1. W3Pt (Pm-3n, no. 223), on the lattice of V3Pt: GGA-PBEsol (remark: doubtful) D(E) averaged from about 0.2 eV below to about 0.2 eV above EF 0.785 states/eV per atom
2. LaYTi2O6 (P4/mmm): HSE calculated bandgap energy 0.0 eV